{"formula": "MgCd2ZnS4", "sg": "Pm", "case": "neutral S interstitial, under -1.2% of biaxial strain in the (001) plane ({10-10} on the underlying hexagonal axes), 32-atom cell, from the pure elements", "xc": "PET-OMat-S+D3(BJ) (machine-learned potential)", "ΔE_f [eV]": 0.79}
{"formula": "Ga4AlAs5", "sg": "Cm", "case": "(010) surface plane, thickness t = 6.1 Å", "xc": "vdW-DF", "valence band maximum below the vacuum level [eV]": 5.08}
{"formula": "LaCu2Sn2", "sg": "P4/nmm", "case": "(100) surface plane, thickness t = 4.5 Å", "xc": "r2SCAN", "remark": "doubtful", "DOS within ~0.2 eV of E_F [states/eV per atom]": 0.280}
{"formula": "Ti2NbVGe8", "sg": "C222", "xc": "SevenNet-l3i5 (machine-learned potential)", "formation enthalpy [eV/atom]": -0.34}